* monoclinic HfO2 (space group No. 14), strontium dopant on a hafnium site (SrHf), net magnetization 0 μB (q = 0), 1 μB (q = -1), metastable geometry for q = -1: DD-r2SCAN (remark: one charge is never the lowest (negative U)) trap level E_t − E_v (0/-1) 1.97 eV, trap depth E_c − E_t (0/-1) 4.61 eV
* sapphire (Al2O3), oxygen vacancy (VO), ground-state configuration in each charge state: r2SCAN meta-GGA (remark: not checked against measurements) trap level E_t − E_v (+2/+1) 2.62 eV, rate of change with pressure of E_T − E_V for the (+2/+1) level -20 meV/GPa, rate of change with pressure of E_C − E_T for the (+2/+1) level 70 meV/GPa
* amorphous TiO2 with one added Ru atom, mean over the most stable site of each cell: HSE06 on r2SCAN geometries (remark: not checked against measurements; a learned potential made the glass; a charge between them is left out, as it didn't stay on the guest) trap level E_t − E_v (+2/0) 3.42 eV
* Sn on Se's site in free-standing monolayer 2H-MoSe2: rev-vdW-DF2 (remark: such values missed their lab check) trap level E_t − E_v (+1/0) 0.08 eV, trap depth E_c − E_t (+1/0) 1.41 eV, vacuum-referenced (+1/0) charge transition level -5.45 eV, trap level E_t − E_v (0/-1) 0.99 eV, trap depth E_c − E_t (0/-1) 0.50 eV, vacuum-referenced (0/-1) charge transition level -4.54 eV